First-principles data

Within HISS + one-dimensional multiphonon theory with HSE06 coupling, Pd incorporated on the Hf sublattice in baddeleyite-type hafnia (net spin 1 μB at charge -1 and 0 μB at charge -2, in a metastable form at charge -2) (remark: a lower electronic state was found; such values missed their lab check badly, and real capture can be far faster) is found to have a direct nonradiative multiphonon electron capture cross section at T = 300 K, initial charge state -1 of 3.4e-23 cm².
Within r²SCAN+rVV10//rev-vdW-DF2, the decomposition of adsorbed SiHN(C(CH3)(NCH3))(CH3) to adsorbed Me-amd and SiH on Si-terminated MnP-type RhSi(011) (lattice parameters b < a < c) (Me-amd: N,N'-dimethylacetamidinate) (remark: the same calculation in rev-vdW-DF2 missed its lab check; the saddle has no imaginary mode on a rigid slab) is found to have an activation barrier relative to the adsorbed reactant of 0.82 eV.
A surface Al atom (bonded to 6 Al, and to Cl of the adsorbate; 0.4 Å above the adsorbate-free surface's top heavy atom) beside reacted SiCl4 (split into Cl3Si (on Al) and Cl (on Al)) on clean (111) surface of aluminum (coverage 0.91 per nm²) was studied in PBEsol ΔSCF on r²SCAN+rVV10 geometries (remark: its lab check passed, but had no case like this; other products may be lower), where its binding energy of the Al 2p3/2 photoemission line (zero at the Fermi level, calibrated using one measured line) equals 73.02 eV and its Al 2p3/2 binding energy shift relative to the substrate peak equals 0.38 eV.
Within HSE, monoclinic P21/c ZrO2 with 18.8% cation-site Nd doping and 4.69% of O sites vacant for charge compensation (stress-free, one quasi-random Zr26Nd6O61 cell) (remark: not checked against measurements) is found to have an average high-frequency dielectric constant ε∞ of 4.34.
gaseous Sn(NH2)4⁺ (doublet, cation of: tetraamidotin) was studied in ωB97X-D3(BJ), where its ZPE correction equals 2.699 eV.
Within r²SCAN, the Σ29 (423)[11-2] symmetric tilt grain boundary in diamond-cubic Ge (remark: from thin grains and few k-points, so it can be tenths of an eV off; a lower structure may exist; may depend on the cell's size) is found to have an E_HOMO − E_VBM,bulk of -0.14 eV and a lowest empty level relative to the bottom of the bulk conduction band of -0.26 eV.
gaseous BEt (name: ethylboron) was studied in CCSD(T)//ωB97X-D3(BJ), where its vertical ionization energy equals 8.67 eV.
Within r²SCAN, Mo solute at the Cu Σ5(310)[001] STGB (fcc) (substituting for Cu, 1.24 solute atoms per nm²) (remark: the functionals differ on the solute's moment) is found to have a Mo solute magnetic moment of 1.36 Bohr magnetons.
one Bi atom on free-standing single-layer 1H-MoS2 with a lone substitutional Nb on one Mo position (at the transition state for passing through) was studied in r²SCAN+rVV10, where its perpendicular distance from the mid-plane of the sheet equals 0.24 Å, its Bi Bader charge equals 0.71 e, its atomic moment of bismuth by Hirshfeld analysis equals 0.00 Bohr magnetons, its total magnetisation equals 0 Bohr magnetons, its nearest-neighbor Bi–S distance equals 2.48 Å and its nearest-neighbor Bi–Nb distance equals 2.82 Å.
Within RPBE//rev-vdW-DF2, the surface reaction TiI4* + AlI2* ⟶ AlI3* + TiI3* on the Al-terminated Al3Ti(110) slab (remark: this method puts whole depositions too far uphill) is found to have a reaction energy E_rxn, non-interacting separate adsorbates of -0.07 eV.
The reaction O-H* + Hf(MeCp)2Me(OMe) → O-Hf(MeCp)2(OMe)* + CH4 (Hf(MeCp)2Me(OMe) = methoxo(methyl)bis(methylcyclopentadienyl)hafnium) at a full inhibitor layer of butylphosphonic acid (bound by BuPO3H2 + OH* → PC4H10O3* + H2O; 3.4 per nm²) on amorphous SiO2 surface with an OH density of 4.1 nm⁻² (1.45 nm² cell, gas at 10 Pa) was studied in transition-state theory on HSE06-D3(BJ)//r²SCAN+rVV10 (remark: not checked against measurements; from a constrained structure, not a true saddle; one patch of a glass that a learned potential made; the final products' energy is unknown; the slab has a lower form; with estimated vibrations), where its log10(r_net / s⁻¹) per site at 150 °C, competing reactions neglected equals -51.1, its log10(r_net / s⁻¹) per site at 250 °C, competing reactions neglected equals -42.1 and its log10(r_net / s⁻¹) per site at 350 °C, competing reactions neglected equals -35.9.
Pb2Pd (#140) was studied in r²SCAN, where its lattice parameter along the a axis equals 6.932 Å and its c-axis lattice parameter equals 5.904 Å. Measurements on it find a = 6.84, c = 5.82 Å (CuAl2 type (C16)).